DFT results

compound  system  theory  remark  initial-state O 1s core-level binding energy shift relative to the O average in the defect-free film [eV]  initial-state O 1s core-level binding energy shift relative to the same atom in the defect-free structure [eV]
amorphous indium gallium oxide with an atomic In:Ga ratio of 1:5  O atom (bonded to 3 Ga; 2.92 Å from the defect) at interstitial H (charge -1; as a hydroxyl; nearest metals Ga at 2.4 Å, Ga at 2.6 Å, Ga at 2.7 Å, Ga at 2.7 Å and Ga at 2.8 Å)  r2SCAN  not checked against measurements; a learned potential made the glass; metals trap two of the electrons, and in HSE06 such forms are almost never as stable as charge +1; without the cell's charged background, about 0.2 eV higher per unit of positive charge; with the core hole its sign may differ  -0.25  -0.13